First-principles data

Task: estimate the DFT-HSE06 result for AgEuTeF (P4/nmm, No. 129) (-1.5% uniaxial strain along [110]).
Answer: computed band gap 1.91 eV

Q: What does r2SCAN-L give for AlRh (P2_13, No. 198) (on the lattice of PdAl)?
A: The computed band gap is 0.00 eV.